r2SCAN meta-GGA run on Zr2La2O7 (Fd-3m), excess electron self-trapped as a small polaron (remark: the carrier may be free) finished: self-trapping energy E_ST = 0.85 eV, level position below the CBM = 2.16 eV, energy cost of the lattice distortion = 1.31 eV, activation energy for hopping = 0.31 eV
r2SCAN with HSE06 band edges run on BaSi2O2N2 (Pbcn), C_N finished: luminescence band width at 300 K for capture of a hole by the defect with charge -1 = 0.73 eV
HSE06 hybrid DFT run on rutile SnO2 (P42/mnm), Zn_Sn–Zn_Sn (remark: the host may rearrange around Zn_Sn–Zn_Sn(+2)) finished: net spin magnetic moment m_s at defect charge +2 = 2 Bohr magnetons
r2SCAN meta-GGA run on 6H-perovskite Ru2InBa3O9, (0001)-oriented surface, outermost layer half a plane of In, subsurface 3 O finished: local magnetic moment of the topmost Ru atoms = 1.33 Bohr magnetons